compound  system  method  remark  electron-impact total ionization cross section (TICS) at 50 eV [Å²]  electron-impact total ionization cross section (TICS) at 70 eV [Å²]  electron-impact total ionization cross section (TICS) at 100 eV [Å²]  electron-impact total ionization cross section (TICS) at 200 eV [Å²]  electron-impact total ionization cross section (TICS) at 500 eV [Å²]  electron-impact total ionization cross section (TICS) at 1000 eV [Å²]
gaseous HfCpCl2  name: dichloro(cyclopentadienyl)hafnium  binary-encounter-Bethe (BEB) theory on Hartree-Fock orbitals with an ωB97M-V threshold  not checked against measurements; Hartree-Fock's electronic state may differ from DFT's  19.6  20.6  19.9  15.6  9.06  5.47